Simulation summary

AuB2Pt (F222) by PBEsol (remark: doubtful: the cell and its end members may not have kept one structure) → excess enthalpy over a mechanical mixture of I4/mmm PtB and I4/mmm AuB 69.12 meV/atom